DFT results

r2SCAN on r2SCAN+rVV10 geometries predicts that a Cl atom (in Cl3Hf; bonded to Hf; accepting an H bond from O; one of 3 alike) of the adsorbed product of the step O-H* + HfCl4 → O-HfCl3* + HCl on (100) surface of Si$_{0.5}$Ge$_{0.5}$ with each dimer capped by OH at silicon and H at germanium, the groups alternating sides along the row (surface concentration Γ = 0.82 nm⁻²) (remark: one random arrangement of the alloy; the product may have lower forms) has a ground-state Bader charge of Cl of -0.62 e, a final-state partial charge on Cl from Bader analysis, including the charge of the core hole of 0.09 e, a core-hole-induced increase in the adsorbate's Bader electron count (overestimates CT) of 0.18 and an initial-state Cl 2p3/2 CLS range over like atoms (max − min) of 0.22 eV.

B3LYP-D4/C-PCM with 12 explicit outer waters gives the aqueous [Co(O$_2$)(H$_2$O)$_5$]⁺ ion (octahedral, quintet, ligand bound by 1 O; ligand, in any protonation state: peroxide) (remark: a ligand is largely a radical, so the oxidation state is only formal) an average distance from cobalt to the oxygen donor atoms of the ligand of 2.106 Å, a Co–water bond distance (avg.) of 2.133 Å, a number of hydrogen bonds donated to outer-sphere water molecules of 8 and a count of accepted hydrogen bonds from outer-sphere water of 2.

r2SCAN+rVV10 predicts that perovskite SrTiO3 with 4 Ca for Sr in 8 formula units (one quasi-random cell, (001) film at -2% biaxial strain, space group P42mc) (remark: not checked against measurements; for one orientation of the dopants) has an O weight at the valence band maximum (VBM) of 0.98 and a fractional contribution of titanium to the conduction band edge of 0.94.

ωB97X-D3(BJ) predicts that gaseous AsO2⁻ (singlet, anion of: arsenic dioxide) has a harmonic wavenumber of normal mode 1 of 3 in order of increasing frequency of 358 cm^-1, a harmonic wavenumber of normal mode 2 of 3 in order of increasing frequency of 933 cm^-1 and a harmonic wavenumber of normal mode 3 of 3 in order of increasing frequency of 940 cm^-1.

r2SCAN + T-matrix and Boltzmann transport gives substitutional Zr on the In site in ZnInGaO$_4$ (No. 160) (ordered approximant, 1e20 defects/cc, each with charge +1, excl. free-carrier scattering, directional avg.) (remark: this method missed its lab check on dopants that give free carriers; the defect's scattering is probably a little low; the change in the bonds probably reaches beyond the atoms calculated; the real, disordered material conducts heat much less well) a phonon thermal conductivity k$_{ph}$ at room temperature for a Casimir length of 20 nm of 5.49 W/(m K), a phonon thermal conductivity k$_{ph}$ at room temperature for a Casimir length of 100 nm of 9.79 W/(m K) and a phonon thermal conductivity k$_{ph}$ at room temperature for a Casimir length of 1000 nm of 16.6 W/(m K).

ωB97M-V//ωB97X-D3(BJ) predicts that gaseous IrCl (name: iridium monochloride) (remark: the singlet is spin-contaminated, so the true gap is probably about twice this) has a singlet–triplet electronic energy gap (E$_S$ − E$_T$) of 0.36 eV.

r2SCAN on HSE06 geometries predicts that F on C's site in C (Fd-3m) (charge +2, spin 1/2, about C3v symmetry, nucleus: C with 4 C at 1.53 to 1.55 Å, 2.53 Å from the atom with the most spin, mean of 3 alike, the lower in isotropic coupling's size of 2 such) has a Voronoi spin population of the atom of 0.005 electrons.

LAK on r2SCAN geometries predicts that an O atom (bonded to 2 In and 2 Zn; 3.22 Å from the defect) at an O vacancy (charge 0; the missing O was bonded to 1 In and 3 Zn; nearest metals Zn at 1.5 Å, Zn at 1.7 Å, Zn at 1.7 Å, Zn at 2.7 Å and In at 3.0 Å) in amorphous In-Zn-O with In:Zn = 1:1 (remark: such values missed their lab check; a learned potential made the glass; it may ionize in a larger cell; includes a lasting rearrangement of the glass) has a ¹⁷O QCC (C_Q) of 2.22 MHz.

HSE06-D3(BJ)//r2SCAN+rVV10 gives the reaction O-H* + Hf(NMe2)4 → O-Hf(NMe2)3* + HNMe2 (Hf(NMe2)4 = tetrakis(dimethylamido)hafnium) at a full inhibitor layer of hexanethiol (bound by HexSH + OH* → C6H13S* + H2O; 4.2 per nm²), less one molecule per cell, on a-HfO$_2$ slab with 6.7 surface OH per nm² (1.19 nm² supercell) (remark: not checked against measurements; an unconfirmed saddle; one patch of a glass that a learned potential made) an E$_{TS}$ − E(separated reactants) of 0.43 eV, an activation barrier from the adsorbed state of 1.24 eV and a transition-state destabilization by the inhibitor (positive if raised), inhibited minus uninhibited surface at their respective best sites of 2.49 eV.

harmonic transition-state theory on RPBE//rev-vdW-DF2 predicts that Ir(CH$_2$CHCH$_2$)(ads) → Ir(ads) + CH$_2$CHCH$_2$(ads) on Ir(211) has a log10(k$_f$/s⁻¹) at 200 °C of -0.1, a log10(k$_f$/s⁻¹) at 300 °C of 2.1, a log10(k$_f$/s⁻¹) at 400 °C of 3.7 and a log10(k$_{rev}$/s⁻¹) at 300 °C, per site at unit coverages of 1.0.

PBE0-D3(BJ)//ωB97X-D3(BJ) gives the gas-phase dissociative electron attachment e⁻ + InH3(SMe2) → InH3⁻ + Me2S (remark: not checked against measurements) a minimum energy thermochemically required for the reaction at 0 K of 0.10 eV.

HISS predicts that a vacant N site paired with a vacant Ga site in wurtzite GaN (No. 186) (M$_{tot}$ = 0 μ_B at q = 0, M$_{tot}$ = 1 μ_B at q = -1) (remark: a lower electronic state was found; such barriers missed their lab check, and real ones can be far lower) has a Marcus barrier height for electron trapping at the defect with charge 0 of 0.00 eV and a Marcus barrier for hole capture in charge state -1 of 0.00 eV.

rev-vdW-DF2 predicts that the reaction Ti(CH3)(NH)Cl3* → Ti(NH)Cl3* + CH3* on N/Ti-terminated TiN(100) (remark: this method puts whole depositions too far uphill) has a ΔE of reaction with adsorbates at infinite separation of -0.51 eV.

LC-ωPBE-D3(BJ)/SMD//B3LYP-D4 predicts that the aqueous cleavage of the Mo-O bond of MoO2(OH)-OMoO2OH (a cluster model of MoO3) by acetic acid (3 further explicit waters, etchant at 1 mol/L, an alternative to the lowest path found, a path on which the metal first binds the new group) (remark: this method missed its lab check; the metal has fewer neighbors than in many solids, so may react far more easily than its film; the metal may hold too few waters; ωB97M-V's barriers on metals are below measured ones; forms with a further bridge, which can be much lower, were left out) has a Δ‡G at 25 °C (greatest increase from the reactants or any preceding local minimum) of 60.5 kJ/mol.

LDA on r2SCAN+rVV10 geometries predicts that an unsupported 6-cation-layer Hf$_{0.5}$Zr$_{0.5}$O$_2$ (100) slab cleaved from the monoclinic P21/c phase (alternating Hf/Zr planes, under -1.5% in-plane biaxial strain, no adsorbates) (remark: not checked against measurements) has a surface energy (mean of both faces, relative to the equally strained crystal) of 1.98 J/m2, an excess energy over the strain-free bulk monoclinic polymorph (P21/c) of 546.5 meV per cation, a ΔE$_{bulk}$ of the parent crystal at the same strain vs. the strain-free m-phase (P21/c) of -0.4 meV per cation and a size of the vacuum-level shift from one face to the other of 0.00 eV.

r2SCAN meta-GGA predicts that Al$_{0.67}$Sc$_{0.33}$N with 8.33% cation-site Y doping in the layered-hexagonal (h-BN-type) phase, layers held planar (fully relaxed, single Al$_{28}$Sc$_{16}$Y$_4$N$_{48}$ SQS) (remark: not checked against measurements) has a total energy relative to the wurtzite structure of 98.8 meV per formula unit.